Simulation summary

Compound, Symmetry, Theory, Remark, Energy relative to the Pmmm structure [meV/atom]
CsPbI2Br perovskite, "P4/mmm, #123", WC, doubtful: it includes the strain energy of another functional's geometry, -12.58